{"formula": "Ga1 Nb6 Sn1", "sg": "Amm2, orthorhombic", "xc": "r2SCAN", "width of the hyperbolic region [eV]": 0.00, "interband ε2 averaged over 800–2500 nm": 52}